crystal & system & method & remark & result \\
\hline
monoclinic HfO$_{2}$($\bar{1}$11) hydroxylated to 2.3 OH/nm² at terminal sites and 2.3 OH/nm² at bridging sites & reaction [C6H5N]H* + Hf(NMe2)4 → [C6H5N]Hf(NMe2)3* + HNMe2 (Hf(NMe2)4 = tetrakis(dimethylamido)hafnium) at a full inhibitor layer of aniline (bound by aniline + OH* → C6H6N* + H2O; 4.6 per nm²), less one molecule per cell,, A = 1.31 nm², P = 10 Pa & transition-state theory on HSE06-D3(BJ)//r2SCAN+rVV10 & not checked against measurements; from a constrained structure, not a true saddle; the final products' energy is unknown; with estimated vibrations & log10 of the net rate per site in s⁻¹, ignoring competing reactions (150 °C) -48.3; log10 of the net rate per site in s⁻¹, ignoring competing reactions (250 °C) -40.7; log10 of the net rate per site in s⁻¹, ignoring competing reactions (350 °C) -35.6 \\
bare TiN(100) & reaction [C2H4S2]H* + MoO2Cl2 → [C2H4S2]MoO2Cl* + HCl at a full inhibitor layer of 1,2-ethanedithiol (bound by ethanedithiol → C2H5S2* + ½ H2; 3.4 per nm²), 1.78 nm² cell, gas at 10 Pa & transition-state theory on optB88-vdW//r2SCAN+rVV10 & not checked against measurements; a higher saddle may lie on the way; an unconfirmed saddle; the reference layer relaxed to a lower form; with estimated vibrations & Arrhenius activation energy of the reaction from the adsorbed state (400 °C) 0.87 eV; log10 of the rate constant of the reaction from the adsorbed state in s⁻¹ (400 °C) 6.7; log10 of the reaction probability per collision (400 °C) -0.1 \\
clean W(110) & SiH2I2 adsorbed on a full inhibitor layer of butanethiol (bound by BuSH → C4H9S* + ½ H2; 6.1 per nm²), less one molecule per cell,, A = 1.48 nm², P = 10 Pa & transition-state theory on optB88-vdW//r2SCAN+rVV10 & not checked against measurements; the reference layer relaxed to a lower form; with estimated vibrations & log10 of the equilibrium fractional coverage by the intact molecule, ignoring reactions (400 °C) -9.7 \\